Simulation summary

α-gallium, (010) slab, 3.8 Å thin film | LDA (remark: doubtful) | density of states within about 0.2 eV of the Fermi level: 0.376 states/eV per atom
NbSiAs, thin (100)-oriented layer, thickness of about 10 Å, with substitution of the outermost As by Ge | PBEsol | density of states within about 0.2 eV of the Fermi level: 0.559 states/eV per atom
rocksalt indium nitride (space group Fm-3m), (110) slab, 21.4 Å thin film | PBE+D4 | density of states within about 0.2 eV of the Fermi level: 0.087 states/eV per atom
NiSi$_{2}$ (nickel disilicide) (space group Fm-3m), (111) slab, 15.6 Å thin film | PBEsol | density of states within about 0.2 eV of the Fermi level: 0.328 states/eV per atom
YB$_{6}$ (yttrium hexaboride) (space group Pm-3m) | PBEsol | density of states within about 0.2 eV of the Fermi level: 0.122 states/eV per atom
NiPtCo (space group Imm2), (010) slab, 8.9 Å thin film | PBEsol | density of states within about 0.2 eV of the Fermi level: 1.253 states/eV per atom | spin polarisation near the Fermi level: -66.89 % | largest spin moment on one atom: 2.016 μB
WTa (space group Cmmm), (100) slab, 8.0 Å thin film | r2SCAN | density of states within about 0.2 eV of the Fermi level: 0.984 states/eV per atom
ScNbB2 (space group Pmn21), (100) surface, 9.5 Å film | r2SCAN | density of states within about 0.2 eV of the Fermi level: 0.497 states/eV per atom
BaFe2PAs (space group I4mm), (100) surface, 7.8 Å film | revPBE (remark: doubtful) | density of states within about 0.2 eV of the Fermi level: 1.449 states/eV per atom
Mo$_{2}$ZrHfC$_{4}$ (space group C2/m), (010) slab, 7.9 Å thin film | PBE | density of states within about 0.2 eV of the Fermi level: 0.527 states/eV per atom
fcc nickel, (111) slab, 16.0 Å thin film | PBEsol | density of states within about 0.2 eV of the Fermi level: 1.724 states/eV per atom | spin polarisation near the Fermi level: -80.18 % | largest spin moment on one atom: 0.653 μB
VS$_{2}$ (vanadium disulfide) (space group P-3m1), isolated sheet, 3-layer stack | r2SCAN | density of states within about 0.2 eV of the Fermi level: 0.673 states/eV per atom
Co3Mn (space group Pm-3m), (111) surface, 5.9 Å film | PBE (remark: doubtful) | density of states within about 0.2 eV of the Fermi level: 1.750 states/eV per atom
4H-silver, (0001) slab, 16.5 Å thin film | PBE+rVV10L | density of states within about 0.2 eV of the Fermi level: 0.295 states/eV per atom
ordered W$_{0.5}$Mo$_{0.5}$N (space group Pnnm), (100) slab, 4.9 Å thin film | PBEsol | density of states within about 0.2 eV of the Fermi level: 0.412 states/eV per atom
PbGe (space group F-43m), (110) slab, 13.6 Å thin film | WC (remark: doubtful) | density of states within about 0.2 eV of the Fermi level: 0.241 states/eV per atom
Ag$_{2}$Sc, thin (001)-oriented layer, thickness of about 14 Å, with substitution of the outermost Ag by Zn | PW91 | density of states within about 0.2 eV of the Fermi level: 0.751 states/eV per atom
NbSSe (space group R3m), isolated sheet, 2-layer stack | PBE | density of states within about 0.2 eV of the Fermi level: 0.893 states/eV per atom
SbTe$_{2}$I (space group Pmma) | PBEsol | density of states within about 0.2 eV of the Fermi level: 0.323 states/eV per atom
TiMoN2, (10-10) film, about 7 Å thick, with P for the outermost N | PW91 | density of states within about 0.2 eV of the Fermi level: 0.651 states/eV per atom
MoSi2-type Au$_{2}$Al (space group I4/mmm), (001) slab, 17.5 Å thin film | PBE (remark: doubtful) | density of states within about 0.2 eV of the Fermi level: 0.253 states/eV per atom
Mo$_{2}$WTa$_{2}$ (space group Cm), (010) slab, 4.5 Å thin film | PBE | density of states within about 0.2 eV of the Fermi level: 1.348 states/eV per atom
CaF2-type cobalt disilicide, (110) slab, 3.8 Å thin film | PBEsol | density of states within about 0.2 eV of the Fermi level: 0.612 states/eV per atom
TaTiHfN$_{3}$ (space group P3m1), (11-20) slab, 9.2 Å thin film | LDA | density of states within about 0.2 eV of the Fermi level: 0.492 states/eV per atom
TaMoSe4 (space group Cm), sheet, 2 layers | optB88-vdW | density of states within about 0.2 eV of the Fermi level: 0.583 states/eV per atom
FeAl, (110) film, about 8 Å thick, with Sn for the outermost Al | PBE (remark: doubtful) | density of states within about 0.2 eV of the Fermi level: 0.995 states/eV per atom
NaTl-type CdLi, (111) slab, 3.8 Å thin film | rSCAN (remark: doubtful) | density of states within about 0.2 eV of the Fermi level: 0.270 states/eV per atom
WTaC (space group P3m1), (11-20) slab, 6.1 Å thin film | r2SCAN | density of states within about 0.2 eV of the Fermi level: 0.601 states/eV per atom
ReMnGe$_{2}$ (space group P2$_{1}$), (001) slab, 14.4 Å thin film | r2SCAN | density of states within about 0.2 eV of the Fermi level: 0.525 states/eV per atom | spin polarisation near the Fermi level: 1.16 % | largest spin moment on one atom: 3.203 μB
TaHfC$_{2}$ (space group R-3m) | PBEsol | density of states within about 0.2 eV of the Fermi level: 0.277 states/eV per atom | mean Fermi velocity: 7.454 10⁵ m/s
Nb$_{2}$TaC$_{3}$ (space group Immm), (001) slab, 19.0 Å thin film | PBE | density of states within about 0.2 eV of the Fermi level: 0.420 states/eV per atom
Co2CrSi (space group Fm-3m), (110) surface, 6.0 Å film | BLYP | density of states within about 0.2 eV of the Fermi level: 1.121 states/eV per atom | spin polarisation near the Fermi level: 50.12 % | largest spin moment on one atom: 2.691 μB